Computed values

WC gives Cd_Ag in BaSrPdAg (F-43m, #216) (1 out of 8) a near-Fermi-level density of states (DOS, window half-width ≈ 0.4 eV) of 0.554 states/eV per atom.